Formula, Space group, Case, Theory, Remark, Harmonic wavenumber [cm^-1]
bixbyite In2O3, Ia-3, "Hf on In's site next to interstitial O, charge +1, C1 symmetry, local vibrational mode: the highest of 2, mainly a stretch of O-O", RPBE at r2SCAN's lattice, "its lab check passed, but had no case like this", 881